Computed values

1. methylated amorphous SiO2 (a model of SiOCH), with 2.8 Si-CH3 and 1.4 OH per nm², reaction C-H* + RuO4 → C-(RuO4·H)*, 1.45 nm² cell: r2SCAN+rVV10 (remark: one patch of a glass that a learned potential made; the slab may have a lower form) H-O distance at the transition state (a bond that the reaction forms) 1.12 Å, O-C distance at the transition state (a bond that the reaction forms) 2.27 Å, C-H distance at the transition state (a bond that the reaction breaks) 1.49 Å, lower bound on the transition state's imaginary frequency 512 cm-1, zero-point correction to the transition-state energy (relative to the separated reactants) -0.08 eV
2. amorphous Al2O3 with 7.2 OH per nm², reaction O-H* + acetone → O-(acetone·H)*, 1.11 nm² cell: r2SCAN+rVV10 (remark: one patch of a glass that a learned potential made; the slab has a lower form) H-O distance at the transition state (a bond that the reaction forms) 1.14 Å, C-O distance at the transition state (a bond that the reaction forms) 1.75 Å, O-H distance at the transition state (a bond that the reaction breaks) 1.29 Å, lower bound on the transition state's imaginary frequency 409 cm-1